DFT results

crystal, symmetry, theory, refractive index, Δn
CuAlBr4, P-42c, "r2SCAN, of the electrons alone", 1.832, 0.045